| Formula | Case | Method | Remark | Result |
|---|---|---|---|---|
| bare TiN(100) | reaction Mo(cht)(CO)3 → Mo(cht)(CO)2* + CO* (and then CO leaves to the gas; Mo(cht)(CO)3 = tricarbonyl(cycloheptatriene)molybdenum) at a full inhibitor layer of ethanol (bound by EtOH → C2H5O* + ½ H2; 6.7 per nm²), 1.78 nm² cell | rev-vdW-DF2//r²SCAN+rVV10 | not checked against measurements | adsorbed-product state energy with respect to the isolated reactants 1.46 eV; reaction energy including product desorption, relative to the separated reactants 1.63 eV |
| amorphous SiO2 with 4.1 OH per 100 Å² of surface | reaction O-[C3H9Si]* + NiCp2 → O-Ni(C5H5)* + [C3H9Si]C5H5 (NiCp2 = bis(cyclopentadienyl)nickel) at a full inhibitor layer of (dimethylamino)trimethylsilane (bound by SiMe3(NMe2) + H* → SiC3H9* + C2H7N; 2.8 per nm²), 1.45 nm² supercell | HSE06-D3(BJ)//r²SCAN+rVV10 | not checked against measurements; its electronic state is in doubt; one patch of a glass that a learned potential made; the slab has a lower form | adsorbed-product state energy with respect to the isolated reactants 2.13 eV |
| amorphous HfO2 with 6.7 OH per 100 Å² of surface | reaction O-H* + MoO2Cl2 → O-MoO2Cl* + HCl at a full inhibitor layer of bis(dimethylamino)dimethylsilane (bound by SiMe2(NMe2)2 + H* → SiC4H12N* + C2H7N; 1.7 per nm²), 1.19 nm² supercell | r²SCAN+rVV10 | not checked against measurements; a structure isn't fully relaxed; one patch of a glass that a learned potential made | adsorbed-product state energy with respect to the isolated reactants -0.92 eV |